{"compound": "low-density a-InGaZnO₄ model with ρ = 5.24 g·cm⁻³", "system": "In atom (bonded to 5 O at 2.06 to 2.45 Å), undefected host, quenched structure no. 1", "method": "DFT (r2SCAN)", "remark": "such values missed their lab check, which had only other elements; a learned potential made the glass; the sign means little, as η is near 1", "quadrupole coupling C_Q of ¹¹⁵In [MHz]": -231, "field-gradient asymmetry η": 0.90}
{"compound": "amorphous ternary oxide containing indium and zinc in a mole ratio of 1 to 3", "system": "In atom (bonded to 5 O; 2.78 Å from the defect) at an O vacancy holding two H (charge 0; as two H on metals; the missing O was bonded to 3 In and 1 Zn; nearest metals In at 2.1 Å, Zn at 2.1 Å, In at 2.2 Å, In at 2.6 Å and Zn at 2.9 Å)", "method": "HSE06 on r2SCAN geometries", "remark": "such values missed their lab check, which had only other elements; a learned potential made the glass", "quadrupole coupling C_Q of ¹¹⁵In [MHz]": 215}